First-principles data

LAK predicts that ZrP [Fm-3m] (P = 7.5 GPa) has a density of states within about 0.2 eV of the Fermi level of 0.427 states/eV per atom and a mean Fermi velocity of 8.519 10⁵ m/s.
PBEsol predicts that tetragonal Mo2N (-2% biaxial strain parallel to (001)) has a density of states within about 0.2 eV of the Fermi level of 0.658 states/eV per atom, an energy relative to the unstrained cell of 18.27 meV/atom and a mean in-plane stress, positive in tension of -13.07 GPa.
revTPSS gives NiSi2 [Fm-3m] (+3% biaxial strain parallel to (110)) a density of states within about 0.2 eV of the Fermi level of 0.327 states/eV per atom and a mean Fermi velocity of 6.271 10⁵ m/s.
RPBE predicts that AgGa [Cmmm] (on the lattice of AgAl) has a density of states within about 0.2 eV of the Fermi level of 0.267 states/eV per atom and a mean Fermi velocity of 11.66 10⁵ m/s.